Computed values

Formula & Symmetry & Case & Method & Barrier to splitting gaseous N2 in RPBE [eV] & Barrier to splitting adsorbed N2 in RPBE [eV] & Transition-state energy for splitting N2 in RPBE [eV] & Adsorption energy of whole N2 in RPBE [eV] & Energy of N2's fragments side by side in RPBE [eV] \\
\hline
NdNi2Si2 & I4/mmm & (1 0 3) slab & RPBE & 1.41 & 1.71 & 1.41 & -0.29 & -0.24 \\